WC predicts that Cs₂CoCl₅F (I4mm) (remark: doubtful: it includes the strain energy of another functional's geometry) has a heat of formation of -1.56 eV/atom.
r²SCAN+rVV10 predicts that ThOHI (R-3m) (remark: doubtful: it includes the strain energy of another functional's geometry) has a heat of formation of -2.43 eV/atom.
vdW-DF3-opt2 predicts that HfMo₂Si₂C₅ (P3m1) has a heat of formation of 0.12 eV/atom.
DFT-LDA predicts that K3AgZn2Se4 (Cm) has a heat of formation of -0.80 eV/atom.
AM05 predicts that BeCd₄S₂Se₃ (Imm2) (remark: doubtful: it includes the strain energy of another functional's geometry) has a heat of formation of -0.57 eV/atom.
r2SCAN meta-GGA gives Pd₂Ni₂GeSi (P4mm) a heat of formation of -0.54 eV/atom.
PET-OMat-S (machine-learned potential) predicts that Ca₄BiTe₂Br (I4/mmm) has a heat of formation of -1.49 eV/atom.
r2SCAN meta-GGA predicts that the strontium calcium titanium nitride SrCaTi₂N₄ (P4mm) has a heat of formation of -1.65 eV/atom.
r2SCAN meta-GGA predicts that the ruthenium aluminum phosphide Ru₂AlP (P4/mmm) has a heat of formation of -0.60 eV/atom.
DFT (PBEsol) gives the tantalum niobium vanadium nitride TaNbVN₃ (Amm2) a heat of formation of -1.29 eV/atom.
r2SCAN meta-GGA predicts that intermetallic La₃Sn (Pm3̄m) has a heat of formation of -0.56 eV/atom.
HSE06 hybrid DFT gives intermetallic NiCuIn₄ (P4/mmm) (remark: doubtful: it includes the strain energy of another functional's geometry) a heat of formation of -0.13 eV/atom.
HSE06 hybrid DFT predicts that Si5Ge3 (P-43m) (remark: doubtful: it includes the strain energy of another functional's geometry) has a heat of formation of 0.01 eV/atom.
SevenNet-l3i5 (machine-learned potential) gives double perovskite Sr₂AlNbO₆ a heat of formation of -2.95 eV/atom.
TPSS predicts that In2Al3P5 (I-4m2) (remark: doubtful: it includes the strain energy of another functional's geometry) has a heat of formation of -0.45 eV/atom.
DFT-LDA gives the calcium manganese arsenide CaMn₂As₂ (P3̄m1) (remark: not the ground state) a heat of formation of -0.46 eV/atom.
DFT (PBEsol) predicts that Mo2Ir (P-6m2) has a heat of formation of 0.00 eV/atom.
r²SCAN+rVV10 predicts that the yttrium nickel gallium carbide YNi₂Ga₂C (P4/mmm) (remark: doubtful: it includes the strain energy of another functional's geometry) has a heat of formation of -0.36 eV/atom.
DFT-LDA gives the barium iridium fluoride BaIrF₆ (R3̄m) a heat of formation of -2.89 eV/atom.
r2SCAN meta-GGA gives ordered ScSe₀.₅Te₀.₅ (R3m) a heat of formation of -1.49 eV/atom.
r2SCAN meta-GGA gives BiCuOTe (P4/nmm) a heat of formation of -0.62 eV/atom.
vdW-DF-cx gives intermetallic Zr₃Ir₂In₃ (P6̄2m) (remark: doubtful: it includes the strain energy of another functional's geometry) a heat of formation of -0.64 eV/atom.
HSE06+D3(BJ) predicts that Nb3SeS8 (C2/m) has a heat of formation of -0.80 eV/atom.
HSE06 hybrid DFT gives intermetallic YNi₂Al₃ (P6/mmm) a heat of formation of -0.70 eV/atom.